DFT results

According to DFT (r2SCAN), a complex of Ga-site Zn and Ga-site Zn in gallium nitride (GaN) (ground-state structure at each charge state q) (remark: not checked against measurements) has a relaxation volume in charge state -1 with the Fermi level at the valence band maximum of 2.7 Å^3, a V_rel (q = -1, EF = CBM) of -3.0 Å^3, a strain derivative of the defect formation energy, dE_f/dε, for biaxial tension in the (001) plane, q = -1, EF at the VBM of 13 meV/%, a strain sensitivity of the defect formation energy under [100] uniaxial tensile stress, signed minimum over orientations (q = -1, Fermi level at VBM) of -16 meV/% and a max. dE_f/dε over orientations (uniaxial stress ∥ [100], tensile ε > 0, q = -1, EF = E_VBM) of 46 meV/%.

According to transition-state theory on PBE0-D3(BJ)//ωB97M-V, the gas-phase reaction La(OMe)3 + NH3 → La(NH2)(OMe)2 + MeOH (remark: not checked against measurements; the saddle lies below the separated products; the reactants first form a complex; the barrier from the reactants' complex may be much higher) has a log10 of the pseudo-first-order rate constant in s⁻¹ at 100 Pa of co-reactant and 200 °C of -1.5, a log10 of the pseudo-first-order rate constant in s⁻¹ at 100 Pa of co-reactant and 300 °C of 0.2 and a log10 of the pseudo-first-order rate constant in s⁻¹ at 100 Pa of co-reactant and 400 °C of 1.4.

At the rev-vdW-DF2 + harmonic transition-state theory level, outward diffusion of C at the Al-terminated Al3Ti(110) surface (1.4 C atoms/nm², from its most stable site up to 2.15 Å deep to that on the surface) (remark: not checked against measurements) shows a log10 of the rate coefficient in 1/s at 200 °C of -3.2, a log10 of the rate coefficient in 1/s at 300 °C of -0.3 and a log10 of the rate coefficient in 1/s at 400 °C of 1.7.

At the r²SCAN+rVV10//rev-vdW-DF2 level, the reaction CoCp(CO)2* → CoCp(CO)* + CO* on Co/Si-terminated CoSi2(110) (remark: this method puts whole depositions too far uphill) shows a reaction energy at infinite separation of the adsorbed species of -1.34 eV.

At the ωB97M-V//ωB97X-D3(BJ) level, gaseous Ni(N(CH3)2)(acac) (acac: acetylacetonate) shows a multiplicity of the most stable spin state of 3.

According to RPBE//rev-vdW-DF2, CH3 adsorbed on Si-terminated NiSi2(111) precovered with 3.5 CH3 per nm² (slab cell with a surface area of 1.15 nm²) (remark: the same calculation in rev-vdW-DF2 missed its lab check on clean surfaces) has an E_ads (negative if bound) of -2.09 eV and a ΔΔE_ads vs. clean surface (positive = weaker binding) of 0.20 eV.

At the hybrid DFT (HSE06) level, Te on Si's site near the interface of pseudomorphic Si0.75Ge0.25 on Si(001) (depth 2.1 Å in Si₀.₇₅Ge₀.₂₅ from interface 1, 4 Si nearest neighbours) (remark: one site in one model; includes a wider rearrangement of the stack; this method missed its lab check) shows an optical (vertical) defect level for charge +2 → +1, referenced to the valence band edge of Si₀.₇₅Ge₀.₂₅ of 0.54 eV, an energy gained by relaxing the defect in charge state +1 from the geometry of charge state +2 of 0.03 eV, an optical (vertical) defect level for charge +1 → +2, referenced to the valence band edge of Si₀.₇₅Ge₀.₂₅ of 0.48 eV, an energy gained by relaxing the defect in charge state +2 from the geometry of charge state +1 of 0.02 eV and a ΔQ (+2/+1) of 0.5 amu^½ Å.

According to rev-vdW-DF2, SiH₄* → SiH₃* + H* on Ru(0001) already carrying 6.9 × 10¹⁴ Cl adatoms/cm² (slab cell with a surface area of 1.02 nm²) (remark: not checked against measurements; it may split as it lands) has a reaction energy at infinite separation of the adsorbed species of -0.25 eV.

According to DFT (PBEsol), the band of the Ga-O stretch of O bonded to Ga and Si (mixed with the antisymmetric Si-Cl stretch of Cl bonded to Si; one mode per cell) at the reacting site before the step O-Si(SiCl3)Cl2* + H2O → O-Si(SiCl3)Cl(OH)* + HCl (earlier: Si2Cl6 binds at O-H and loses Cl as HCl; SiCl3 = trichlorosilyl) on a-InGaZnO₄ terminated by OH at an areal density of 6.9 nm⁻² (1.2 nm² per periodic cell) (remark: one small patch, and a learned potential made the glass) has a d_avg of the bonds involved in the stretching mode of 1.809 angstrom.

At the PBEsol ΔSCF on r²SCAN geometries level, a Hf atom (bonded to 6 O at 2.01 to 2.23 Å; 2.1 Å from the defect's centre; 3.1 Å into the orthorhombic Hf0.5Zr0.5O2 from the electrode's outer plane that the polarization points away from) at an O vacancy (1.4 Å outside the electrode's outer plane that the polarization points away from) in a stack of orthorhombic Hf₀.₅Zr₀.₅O₂ capacitor with W(001) electrodes and 6.0 excess oxygen atoms per nm² (remark: atoms' shifts narrowly missed their lab check; one small model of the interface; the stack has a lower, rebuilt form; atoms move off their sites; the defect has rebonded away from its first site; the oxide's binding energies are probably too high) shows a Hf 4f binding energy relative to gas-phase HfF₄ (solid referenced to the Fermi level, gas to the vacuum level) of -8.78 eV.

At the rev-vdW-DF2//r²SCAN+rVV10 level, the etch step CH3F(g) → CH3 (on 1 Ni) + F (on 1 Ni) (CH3F breaking its C-F bond) on bare NiO(100) (1.38 nm² cell) (remark: not checked against measurements; no Hubbard U) shows a ΔE_ads before reaction (negative if bound) of -0.33 eV and a reaction energy ΔEr from the isolated reactants to the product of -0.24 eV.

According to TASK on r²SCAN geometries, I-substituted cubic ZnS (F-43m) ([I] = 1.6×10²¹ cm⁻³, 6.25% of S sites) (neutral dopants in a periodic supercell, undoped r2SCAN lattice parameters, without SOC) (remark: the same calculation in HSE06 missed its lab check; the sampled k-points may miss some valleys) has an upward shift of the absorption onset energy (pristine host, same electron density, uniform neutralising background) of 1.027 eV, an electron optical mass in the jellium-doped pure host at equal carrier density of 0.485 mₑ and an unscreened ωp of the jellium-compensated pristine host at equal electron concentration of 2.13 eV.

According to PBE0-D3(BJ)/SMD//B3LYP-D4 with 12 explicit outer waters, the reaction [Fe(C₂H₃O₂)(H₂O)₅]⁺ + C₂H₃O₂⁻ ⇌ [Fe(C₂H₃O₂)₂(H₂O)₄] + H₂O in water (ligand, in any protonation state: acetate) (remark: the same calculation in ωB97M-V/SMD missed its lab check; the method's mean absolute error on like measurements is 3.3 log units) has a lg K for complex formation at 25 °C of 0.2.

According to r²SCAN+rVV10//rev-vdW-DF2, the reaction SiCl2N(CH3)2* → N(CH3)2* + SiCl2* on Mo/Si-terminated tetragonal MoSi2(110) (remark: the same calculation in rev-vdW-DF2 missed its lab check) has an ETS − EIS, with the adsorbed reactant as initial state of 1.12 eV.

At the DFT (r2SCAN) level, an added Sb atom in NbN (space group P-6m2) (having taken the site of one N, which it pushed off) shows a partial charge on antimony from Bader analysis of -0.64 e, an atomic magnetic moment of antimony of 0 Bohr magnetons, a relaxation volume ΔV_rel of 33.2 Å^3, a shortest Sb-Nb interatomic distance of 2.46 angstrom and a shortest Sb-N interatomic distance of 2.95 angstrom.

According to ωB97M-V/SMD//B3LYP-D4, the aqueous cleavage of the Si-O bond of SiF-O at a corner of the prism Si6O9, on the edge between its two triangles, whose other corners bear H (a cluster model of SiO2) by acid hydrolysis with H3O⁺ (associative pathway, 3 additional explicit waters, etchant concentration 1 mol/L) (remark: this method missed its lab check; in ωB97M-V/SMD it lies below a neighboring minimum, so is no barrier from that side; probably too high, as the hydronium must stay beside the bond) has a G(TS3, H transfer) − G(isolated reactants) at 25 °C of 90.3 kJ mol⁻¹.

At the r²SCAN ΔSCF on r²SCAN+rVV10 geometries level, an O atom (in C4H10AlO3; bonded to H and O; donating an H bond to O) of the adsorbed product of the step O-AlEt2* + O3 → O-AlEt(CH2CH2-OOOH)* (earlier: AlEt3 monomer binds at O-H and loses Et as C2H6) on (101) surface of α-cristobalite SiO₂ with a single-silanol density of 4.9 nm⁻² (coverage 0.61 × 10¹⁴ cm⁻²) (remark: not checked against measurements; the product may have lower forms) shows an O 1s initial-state shift vs O bound to O in gaseous O₃ of -1.33 eV.

At the rev-vdW-DF2 level, an interstitial F impurity in the subsurface of Ir(211) (stepped) (F adlayer at 9.6 at./nm² (7 at./cell), most weakly held atom buried at its energetically preferred site no more than 2.15 Å down, rest of the layer still on the surface) (remark: this method missed its lab check on pure metals; metastable, as a structure with a displaced host atom lies over 1 eV lower) shows a ΔE vs. F(ads) of 5.22 eV.

According to r²SCAN+rVV10, an isolated slab with 8 metal-atom layers built from bulk P42/nmc Hf₀.₅Zr₀.₅O₂ in the (100) orientation (indices based on a 3.6 × 3.6 × 5.2 Å unit cell, alternating Hf/Zr layers, 1 NH substituted for O per 37 Å² on each side) (remark: not checked against measurements; it may have no barrier to the lower form; only metastable) has a surface excess stress parallel to the cell edge of length 5.18 Å (positive values indicate tension) of 1.56 N/m, a surface stress f⊥ (perpendicular to the 5.18 Å cell edge, positive for tension) of 7.13 N/m and an unsigned shear surface stress along the cell's 5.18 Å side of 0.26 N/m.

At the r²SCAN-D4/SMD//B3LYP-D4 level, Si–O bond cleavage in Si(OSiH₃)F₂-OSiH₃ (a cluster model of SiO₂) by F⁻ in aqueous solution (microsolvated with 1 extra H2O, 1 mol·L⁻¹ etchant, associative (via adduct)) (remark: this method missed its lab check; the change with temperature is unreliable; with so few waters the barrier may be far off) shows a per-bond log10 TST rate (rate in s⁻¹) for 1 M etchant at T = 80 °C of 1.1.

At the r²SCAN+rVV10 level, the nonpolar orthorhombic Pbcn polymorph of HfO₂ in which Y occupies 12.5% and Ti occupies 6.25% of the metal sites while vacancies on 3.12% of the O sites maintain electroneutrality (fully relaxed, single Hf₂₆Y₄Ti₂O₆₂ SQS) (remark: not checked against measurements) shows a shortest edge length of the pseudo-cubic unit cell of 5.003 angstrom, an intermediate edge length of the pseudocubic cell of 5.211 angstrom and a longest pseudocubic axis of 5.651 angstrom.

According to ωB97M-V//ωB97X-D3(BJ), the reactant complex of the gas-phase ligand exchange AlH(C2H5)2 + AlH3 → AlH2(C2H5) + AlH2(C2H5) (total electron spin 0) (remark: not checked against measurements) has an enthalpy minus the summed enthalpies of the isolated reactants, all at 298 K of -142.8 kJ mol⁻¹.

At the HSE06 on r²SCAN geometries level, an O atom (bonded to 1 In and 2 Ga; 3.13 Å from the defect) at an O vacancy (charge +2; the missing O was bonded to 2 In and 1 Ga; nearest metals Ga at 2.1 Å, In at 2.2 Å, In at 2.4 Å, Ga at 2.9 Å and Ga at 3.4 Å) in amorphous In-Ga oxide (In:Ga = 1:2) (remark: such values missed their lab check; a learned potential made the glass) shows a ¹⁷O quadrupolar coupling constant C_Q of 4.81 MHz.

According to r²SCAN molecular dynamics, one impact of a neutral 25 eV Ar atom on β-phase Si₃N₄(0001), clean and reconstructed (incidence along the surface normal, lateral distance 1.78 Å to the N atom 0.8 Å below the top and 0.46 Å to the Si atom 1.9 Å below the top, slab temperature 0 K) (remark: not checked against measurements; one trajectory, not a mean) has a KE of reflected Ar of 4.25 eV, a retained energy fraction of reflected Ar of 17.0 %, an outgoing angle of the reflected argon atom with respect to the surface normal of 6 degrees and a scattering angle θ of reflected argon (from the direction of incidence) of 174 degrees.

At the ωB97M-V//ωB97X-D3(BJ) level, the gas-phase dissociative ionization e⁻ + V(SiMe3)Cl3 → V(SiMe3)Cl2⁺ (rearranged) + Cl + 2 e⁻ (remark: not checked against measurements) shows a reaction threshold energy from thermochemistry at 0 K of 9.78 eV.

According to transition-state theory on r²SCAN+rVV10 with PBEsol's prefactor, an isolated Au adatom at the B-type step (triangular microfacet) on Rh(111) (remark: this method missed its lab check on barriers; the slab's magnetism may be an artefact; the prefactor is assumed, and may be tenfold off) has a kex,down per path (T = 25 °C) of 3.0 s⁻¹, a kex,down per path (T = 100 °C) of 650 s⁻¹, a kex,down per path (T = 250 °C) of 290000 s⁻¹ and a kex,down per path (T = 400 °C) of 8.6e+06 s⁻¹.

At the r²SCAN+rVV10//rev-vdW-DF2 level, the reaction of adsorbed AlH(CH₃)₂ with adsorbed CuI to form adsorbed AlH(CH₃)₂I and an adsorbed copper atom on Al/Cu-terminated θ-CuAl₂(101) (remark: the same calculation in rev-vdW-DF2 missed its lab check) shows an Ea relative to separately adsorbed reactants of 0.88 eV.

According to HSE06 ΔSCF on r²SCAN+rVV10 geometries, a surface Hf atom (bonded to 5 O and N, and to N of the adsorbate; 1.2 Å below the adsorbate-free surface's top heavy atom) beside intact adsorbed NH3 on monoclinic HfO₂(001) after amination, with bridge-bonded NH₂ at 3.8 nm⁻² and bridge-bonded OH at 3.8 nm⁻² (coverage 0.95 × 10¹⁴ cm⁻²) (remark: its lab check passed, but had no case like this; the surface is metastable, as it has a lower form; less sure for a transition metal in a compound) has a Hf 4f7/2 core-level shift with respect to the substrate line of -0.19 eV.

At the RPBE-D3//r²SCAN+rVV10 level, GaEt3 adsorbed on bare AlN(10-10) (adsorbed as the whole molecule, 1.08 per square nanometre) (remark: not checked against measurements; at best metastable, as a reacted form is lower in r2SCAN+rVV10) shows an adsorption energy E_ads (negative = exothermic) of -2.42 eV.

According to r²SCAN molecular dynamics, the recoil ejection of O from the surface of rearranged form of fluorinated β-Ga2O3(010), with terminal F and bridging F (T = 0 K, cell area A = 1.37 nm², E_recoil = 11.9 eV, outward and ⊥ surface, O bound to 4 substrate Ga atoms, height −3.01 Å relative to the topmost atom, single trajectory) has an O rise (t = 4.58 fs) of 0.54 angstrom, an O rise (t = 9.69 fs) of 1.06 angstrom, an O rise (t = 15.37 fs) of 1.53 angstrom, an O rise (t = 23.47 fs) of 2.03 angstrom, an O rise (t = 34 fs) of 2.52 angstrom and an O rise (t = 47.88 fs) of 3.06 angstrom.

At the r²SCAN-D4//ωB97X-D3(BJ) level, the reactant complex of the gas-phase insertion ScCp2Cl + SiF2 → Sc(SiClF2)Cp2 (total electron spin 0) (remark: not checked against measurements) shows an enthalpy minus the summed enthalpies of the isolated reactants, all at 298 K of -106.3 kJ mol⁻¹.

According to DFT (PBEsol), diffusion of the interstitial H along the Σ5 (210)[001] symmetric tilt grain boundary in CsCl-type RuAl (remark: not checked against measurements) has a migration energy along [001] of 0.32 eV, a migration energy along [12̄0] of 0.76 eV, an excess migration barrier over bulk for the easiest direction of 0.13 eV and a migration barrier in the easiest direction minus the bulk's, plus the segregation energy of -0.33 eV.